Computed values

We ran PBEsol on orthorhombic Hg3Se2Te (C222) and found that its volume is 31 Å³/atom.

We ran LDA on hexagonal YPd2Al3 (P6/mmm) and found that its volume is 17 Å³/atom.